Calculated properties

RuPdSi in F-43m, No. 216 / r2SCAN meta-GGA (remark: without LO-TO splitting) / top optical phonon 366 cm⁻¹
Ca$_{2}$SnTe$_{3}$ in Immm, No. 71, under uniaxial strain of +2% in the [010] direction / r2SCAN meta-GGA (remark: without LO-TO splitting) / top optical phonon 180 cm⁻¹